| compound | symmetry | functional | remark | result |
|---|---|---|---|---|
| Ca$_{6}$SnS$_{8}$ | Fm$\bar{3}$m | SCAN | doubtful: it includes the strain energy of another functional's geometry | formation energy -2.06 eV per atom |
| ordered MoIn$_{0.5}$Ga$_{0.5}$O$_{3}$ | Pm | DFT-PBEsol | - | calculated energy gap 0.00 eV |